Simulation summary

When wz-GaN with a cation-site B concentration of 8.33% (zero stress, single Ga$_{44}$B$_4$N$_{48}$ SQS, lowest-energy unconstrained switching path found, 48 f.u. reversed) is calculated with r²SCAN (remark: not checked against measurements), the energy barrier for polarization reversal is 109.4 meV per formula unit.
We ran r²SCAN on polar Pca2₁ ZrO$_2$ containing Sc on 6.25% of cation sites together with compensating O-site vacancies on 1.56% of O sites (Zr$_{30}$Sc$_2$O$_{63}$ SQS (one configuration), (111) film strained biaxially by 0%, collective polarization reversal, anions crossing the cation planes, Pbcm-mediated) (remark: not checked against measurements) and found that its energy barrier for polarization reversal is 144.8 meV per formula unit, its energy difference between the reversed and initial states at fixed dopant positions is 1.5 meV per formula unit and its P$_s$ = ΔP/2 along the c axis is 67.6 μC/cm².
When O-deficient orthorhombic Pca2_1 ZrO$_2$ with uncompensated vacancies on 4.69% of the O sites (crossing pathway (O through the cation planes, via Pbcm), uniform ferroelectric switching in a Zr$_{32}$O$_{61}$ supercell at zero stress) is calculated with HSE06 on r2SCAN+rVV10 geometries (remark: not checked against measurements), the energy barrier for polarization reversal is 137.4 meV per formula unit.
When cerium-doped Hf$_{0.5}$Zr$_{0.5}$O$_2$ in the polar Pca2_1 phase, Ce on 6.25% of cation sites (Hf$_{15}$Zr$_{15}$Ce$_2$O$_{64}$ SQS (one configuration), (001) film strained biaxially by -2%, collective polarization reversal, anions crossing the cation planes, Pbcm-mediated) is calculated with HSE06 on r2SCAN+rVV10 geometries (remark: not checked against measurements), the energy barrier for polarization reversal is 151.3 meV per formula unit.
When wz-Al$_{0.75}$Sc$_{0.25}$N with a cation-site Ga concentration of 50% (zero stress, single Ga$_{24}$Sc$_{12}$Al$_{12}$N$_{48}$ SQS, lowest-energy unconstrained switching path found, 48 f.u. reversed) is calculated with HSE06 on r2SCAN+rVV10 geometries (remark: not checked against measurements), the energy barrier for polarization reversal is 84.7 meV per formula unit.
When Pca2_1 HfO$_2$:(Gd,Si) with 6.25% Gd and 3.12% Si on the cation sublattice and 1.56% charge-compensating V_O on the O sublattice (zero pressure, single Hf$_{29}$Gd$_2$SiO$_{63}$ SQS realization, uniform (no nucleation or domain walls) switching through the tetragonal phase) is calculated with GGA-PBEsol (remark: not checked against measurements), the energy barrier for polarization reversal is 52.0 meV per formula unit, the energy difference between the reversed and initial states at fixed dopant positions is 31.3 meV per formula unit and the P$_s$ = ΔP/2 along the c axis is 46.0 μC/cm².
When polar orthorhombic (Pca21) HfO2 with Lu on 12.5% of the cation sites and Nb on 12.5% of the cation sites (stress-free, one quasi-random Hf24Lu4Nb4O64 cell, uniform polarization reversal with oxygen crossing the cation planes, through Pbcm) is calculated with r²SCAN (remark: not checked against measurements), the energy barrier for polarization reversal is 160.0 meV per formula unit, the energy difference between the reversed and initial states at fixed dopant positions is 0.4 meV per formula unit and the P$_s$ = ΔP/2 along the c axis is 68.8 μC/cm².
We ran DFT-LDA on titanium-doped HfO$_2$ in the polar Pca2_1 phase, Ti on 18.8% of cation sites (zero pressure, single Hf$_{26}$Ti$_6$O$_{64}$ SQS realization, uniform (no nucleation or domain walls) switching through the tetragonal phase) (remark: not checked against measurements; the tetragonal structure is distorted) and found that its energy barrier for polarization reversal is 68.2 meV per formula unit, its energy difference between the reversed and initial states at fixed dopant positions is -1.3 meV per formula unit and its P$_s$ = ΔP/2 along the c axis is 59.0 μC/cm².
We ran r2SCAN+rVV10 on polar Pca2₁ Hf$_{0.5}$Zr$_{0.5}$O$_2$ containing Gd on 6.25% of cation sites together with compensating O-site vacancies on 1.56% of O sites (biaxially strained (-1%) (001) film, single Hf$_{15}$Zr$_{15}$Gd$_2$O$_{63}$ SQS, coherent polarization reversal by exchange of the polar and nonpolar spacer layers) (remark: not checked against measurements) and found that its energy barrier for polarization reversal is 52.4 meV per formula unit, its energy difference between the reversed and initial states at fixed dopant positions is 23.0 meV per formula unit and its P$_s$ = ΔP/2 along the c axis is 51.6 μC/cm².
When polar orthorhombic (Pca21) Hf0.5Zr0.5O2 with Sc on 6.25% of the cation sites and compensating vacancies on 1.56% of the O sites ((001) film at -3% biaxial strain, one quasi-random Hf15Zr15Sc2O63 cell, lowest unconstrained path found for polarization reversal in 32 formula units) is calculated with GGA-PBEsol (remark: not checked against measurements; the path passes a structure below both polar states), the energy barrier for polarization reversal is 24.4 meV per formula unit.
When polar Pca2₁ Hf$_{0.5}$Zr$_{0.5}$O$_2$ containing Mg on 3.12% of cation sites together with compensating O-site vacancies on 1.56% of O sites (biaxially strained (-1%) (001) film, single Zr$_{16}$Hf$_{15}$MgO$_{63}$ SQS, coherent polarization reversal by exchange of the polar and nonpolar spacer layers) is calculated with r²SCAN (remark: not checked against measurements), the energy barrier for polarization reversal is 57.9 meV per formula unit, the energy difference between the reversed and initial states at fixed dopant positions is 20.7 meV per formula unit and the P$_s$ = ΔP/2 along the c axis is 51.7 μC/cm².
We ran r²SCAN on wurtzite Al$_{0.75}$Sc$_{0.25}$N with zirconium substituted on 12.5% of cation sites and a compensating cation-vacancy concentration of 4.17% of cation sites (zero stress, single Al$_{28}$Sc$_{12}$Zr$_6$N$_{48}$ SQS, lowest-energy unconstrained switching path found, 48 f.u. reversed) (remark: not checked against measurements) and found that its energy barrier for polarization reversal is 41.5 meV per formula unit.
We ran DFT-LDA on wz-GaN with a cation-site La concentration of 16.7% (-2% biaxially strained (0001) film, disorder represented by a single Ga$_{40}$La$_8$N$_{48}$ SQS, concerted polarization flip through the flat-layered hexagonal structure) (remark: not checked against measurements) and found that its energy barrier for polarization reversal is 473.8 meV per formula unit, its energy difference between the reversed and initial states at fixed dopant positions is 11.6 meV per formula unit and its P$_s$ = ΔP/2 along the c axis is 131.4 μC/cm².
When polar Pca2₁ Hf$_{0.5}$Zr$_{0.5}$O$_2$ containing Dy on 12.5% of cation sites together with compensating O-site vacancies on 3.12% of O sites (stress-free, one Hf$_{14}$Zr$_{14}$Dy$_4$O$_{62}$ SQS, homogeneous ferroelectric reversal, oxygen shifting across the cation planes via the Pbcm phase) is calculated with r²SCAN (remark: not checked against measurements), the energy barrier for polarization reversal is 174.3 meV per formula unit, the energy difference between the reversed and initial states at fixed dopant positions is 24.2 meV per formula unit and the P$_s$ = ΔP/2 along the c axis is 70.5 μC/cm².
We ran r²SCAN on wurtzite GaN with B on 4.17% of the cation sites ((0001) film at +2% biaxial strain, one quasi-random Ga46B2N48 cell, uniform polarization reversal through the layered hexagonal structure) (remark: not checked against measurements) and found that its energy barrier for polarization reversal is 452.8 meV per formula unit and its energy difference between the reversed and initial states at fixed dopant positions is 0.0 meV per formula unit.
We ran HSE06 on r2SCAN+rVV10 geometries on germanium-doped ZrO$_2$ in the polar Pca2_1 phase, Ge on 6.25% of cation sites (zero stress, single Zr$_{30}$Ge$_2$O$_{64}$ SQS, lowest-energy unconstrained switching path found, 32 f.u. reversed) (remark: not checked against measurements; the path passes a structure below both polar states) and found that its energy barrier for polarization reversal is 4.7 meV per formula unit.
When Ta- and N-doped o-HfO$_2$ (Pca2₁), Ta on 6.25% of cation sites and N on 3.12% of anion sites (zero pressure, single Hf$_{30}$Ta$_2$O$_{62}$N$_2$ SQS realization, uniform (no nucleation or domain walls) switching through the tetragonal phase) is calculated with r2SCAN+rVV10 (remark: not checked against measurements; the tetragonal structure is distorted), the energy barrier for polarization reversal is 82.6 meV per formula unit, the energy difference between the reversed and initial states at fixed dopant positions is -0.7 meV per formula unit and the P$_s$ = ΔP/2 along the c axis is 53.8 μC/cm².
We ran r2SCAN+rVV10 on polar Pca2₁ Hf$_{0.5}$Zr$_{0.5}$O$_2$ containing Ca on 3.12% of cation sites together with compensating O-site vacancies on 1.56% of O sites ((001) epitaxial film, -1% biaxial strain, alloy modeled by one Zr$_{16}$Hf$_{15}$CaO$_{63}$ SQS, polarization reversal of 32 formula units along the lowest path found without constraints) (remark: not checked against measurements) and found that its energy barrier for polarization reversal is 33.2 meV per formula unit.
When wz-GaN with a cation-site Yb concentration of 16.7% (zero stress, single Ga$_{40}$Yb$_8$N$_{48}$ SQS, lowest-energy unconstrained switching path found, 48 f.u. reversed) is calculated with r2SCAN+rVV10 (remark: not checked against measurements), the energy barrier for polarization reversal is 97.5 meV per formula unit.
When Nb- and N-doped o-ZrO$_2$ (Pca2₁), Nb on 3.12% of cation sites and N on 1.56% of anion sites (zero stress, single Zr$_{31}$NbO$_{63}$N SQS, lowest-energy unconstrained switching path found, 32 f.u. reversed) is calculated with DFT-LDA (remark: not checked against measurements; its saddle is one of uniform reversal), the energy barrier for polarization reversal is 35.4 meV per formula unit.
When wz-AlN with a cation-site B concentration of 8.33% ((0001) epitaxial film, 0% biaxial strain, alloy modeled by one Al$_{44}$B$_4$N$_{48}$ SQS, polarization reversal of 48 formula units along the lowest path found without constraints) is calculated with r2SCAN+rVV10 (remark: not checked against measurements), the energy barrier for polarization reversal is 85.6 meV per formula unit.
When wz-GaN with a cation-site Y concentration of 25% (unstressed, one Ga$_{36}$Y$_{12}$N$_{48}$ SQS, uniform polarity inversion across the flat-layer hexagonal state) is calculated with r²SCAN (remark: not checked against measurements), the energy barrier for polarization reversal is 317.5 meV per formula unit and the energy difference between the reversed and initial states at fixed dopant positions is 9.6 meV per formula unit.
We ran r2SCAN+rVV10 on wz-Al$_{0.75}$Sc$_{0.25}$N with a cation-site Y concentration of 16.7% (+1% biaxially strained (0001) film, disorder represented by a single Al$_{28}$Sc$_{12}$Y$_8$N$_{48}$ SQS, concerted polarization flip through the flat-layered hexagonal structure) (remark: not checked against measurements) and found that its energy barrier for polarization reversal is 184.8 meV per formula unit and its energy difference between the reversed and initial states at fixed dopant positions is -0.7 meV per formula unit.
When polar orthorhombic (Pca21) HfO2 with Al on 6.25% of the cation sites, Sc on 6.25% of the cation sites and compensating vacancies on 3.12% of the O sites (stress-free, one quasi-random Hf28Al2Sc2O62 cell, uniform polarization reversal with the polar and spacer layers swapping roles) is calculated with DFT-LDA (remark: not checked against measurements), the energy barrier for polarization reversal is 48.7 meV per formula unit, the energy difference between the reversed and initial states at fixed dopant positions is 33.5 meV per formula unit and the P$_s$ = ΔP/2 along the c axis is 44.9 μC/cm².